DFT results

* FeCoPt4Ni2 (space group Pmmm), 1 + 1 superlattice: EAM (force field) incompressibility 218 GPa